SrBi2B4O10 (space group No. 2), (010)-oriented surface, outermost layer half a plane of O, subsurface B, from the bulk band edges by DFT-HSE06 -> EA 1.75 eV
CoGeTe (space group No. 61), (001)-oriented surface, outermost layer Te, subsurface Co, from the bulk band edges by DFT-r2SCAN -> ionization potential (IP) 4.98 eV
chalcopyrite AgAlSe2 (space group No. 122), Si dopant on an Al site (SiAl) by DD-RSH-CAM (remark: further charges may be stable) -> (-/+) transition level above the valence band 2.65 eV, (-/+) transition level below the conduction band 0.27 eV
La5Si2P2 (space group No. 64), (001)-oriented surface, outermost layer 2 La, subsurface Si by r²SCAN+rVV10 -> electron work function 2.52 eV
beta-Si3N4, Ge–O defect pair (GeSi–ON) by DFT-HSE06 -> complex binding energy (positive = bound) for Ge_Si^× + O_N^• → (Ge_Si-O_N)^• 0.06 eV
GaRuSbO6 (space group No. 102), (110)-oriented surface, outermost layer O (out of 3 O), subsurface 2 O (out of 3 O) and Ga2Ru2Sb2O6, from the bulk band edges by DFT-r2SCAN -> ionization potential (IP) 6.48 eV
SrV2O6 (space group No. 12), Cr dopant on a vanadium site (Cr_V) by r²SCAN with HSE06 band edges (remark: The perfect crystal gains by a distortion that a defect or a carrier set off in another calculation, so it is probably unstable at 0 K, and these numbers are for the undistorted form) -> zero-phonon transition energy for hole capture by the q = 0 defect 2.01 eV, Franck–Condon shift for hole capture at charge 0 0.95 eV, average vibrational quantum for hole capture by a center of charge 0 73 meV, classical barrier for nonradiative hole capture in charge state 0 0.30 eV, emission peak energy for radiative hole capture in charge state 0 1.06 eV, emission bandwidth at 300 K for hole capture by a center of charge 0 0.66 eV
Cu3TaTe4 (space group P-43m), Dy on Cu's site by DFT-HSE06 (remark: 4f levels left out) -> (+/2+) double donor level above the valence band 0.42 eV, (+/2+) double donor level below the conduction band 1.30 eV, (0/+) donor level above the valence band 1.17 eV, (0/+) donor level below the conduction band 0.55 eV, (-/0) acceptor level above the valence band 1.56 eV, (-/0) acceptor level below the conduction band 0.16 eV
alpha-SrSiO3 (space group No. 15), F dopant on an O site (FO), site (0.22, 0.41, 0.38), multiplicity 8, Wyckoff letter f by r²SCAN with HSE06 band edges -> (-/+) transition level above the valence band 4.97 eV, (-/+) transition level below the conduction band 1.45 eV
CaV1.5Al0.5O4 (space group No. 14), configurationally random alloy by r²SCAN+U -> mean separation between nearest-neighbor vanadium and oxygen atoms 2.04 Å, mean separation between nearest-neighbor aluminum and oxygen atoms 1.95 Å
YCuTe2 (space group P3m1), Y on Cu's site, in the growth that favours it most by r²SCAN+rVV10 with HSE06 band edges (remark: further charges may be stable) -> E_form (EF at midgap) 2.00 eV
ScSbSe (space group P4/nmm), dilute Si solute by DFT-r2SCAN (remark: it replaces Se) -> E_sol at the solubility limit 0.63 eV, ΔV -0.3 Å³ per solute atom
monoclinic HfO2, In–In defect pair (InHf–InHf) by DFT-HSE06 -> magnetic moment (q = 0) 0 μ_B, magnetic moment (q = -2) 0 μ_B
La4N2S3 (space group No. 58), (101)-oriented surface, outermost layer S (out of LaS), subsurface La (out of LaS) and La, from the bulk band edges by DFT-HSE06 -> EA 3.58 eV
GaP, S–Te defect pair (SP–TeP) by DFT-r2SCAN -> metastable (+/2+) double donor level above the valence band 1.58 eV
sinoite (Si2N2O), P–P defect pair (PSi–PSi) by DFT-r2SCAN -> metastable (+/2+) double donor level above the valence band 3.26 eV, metastable (0/+) donor level above the valence band 1.95 eV, metastable (-/0) acceptor level above the valence band 4.98 eV, metastable (2-/-) double acceptor level above the valence band 4.56 eV
SrMg3SiN4 (space group I41/a), Mg vacancy, site 16f at 0.02 0.41 0.56, in the growth that favours it most by r²SCAN with HSE06 band edges -> E_form (EF at midgap) 2.58 eV
CdZn3Se4 (space group P-4m2) by r²SCAN+rVV10 -> Zn–Se nearest-neighbor distance 2.45 Å, Cd–Se nearest-neighbor distance 2.62 Å
Y2Rh2CuSi3 (space group No. 38), (011)-oriented surface, outermost layer half a plane of Y, subsurface Y, Rh, Si and Si by DFT-r2SCAN -> electron work function 2.59 eV
Sr2Au (space group C2/m) by r²SCAN+rVV10 -> cell volume per atom 37.5 Å3/atom
Tl2Se3 (space group C2/c), (001) surface, ending in half a plane of Se over Se and Tl, from the bulk band edges by r²SCAN+rVV10 -> EA 3.99 eV
In3PO4 (space group No. 173), Mg dopant on an In site (MgIn), at the chemical potential limit most favorable to the defect by r²SCAN with HSE06 band edges -> E_form at the VBM (q = +1) 1.33 eV, E_form at the VBM (q = 0) 2.01 eV, E_form at the VBM (q = -1) 2.83 eV
CaBi2Ta2O9 (space group Cmc21), Ca vacancy, in the growth that favours it most by r²SCAN with HSE06 band edges -> E_form (EF at midgap) 0.60 eV
Ti2SnO6 (space group No. 162), Sn vacancy (VSn) by r²SCAN with HSE06 band edges (remark: further charges may be stable) -> number of unpaired electrons per defect of charge +2 0.00, number of unpaired electrons per defect of charge +1 1, number of unpaired electrons per defect of charge 0 2, number of unpaired electrons per defect of charge -4 0.00